At the r2SCAN and PBEsol+U level, orthorhombic manganese tin sulfide Mn2SnS4 in No. 65 shows a maximum polar-mode LO frequency ω_LO of 329 1/cm.
According to r²SCAN, Nb4CuSi in P4/mcc has a SC transition temperature (mu star = 0.10) of 5.8 K and a SC transition temperature (mu star = 0.16) of 2.9 K.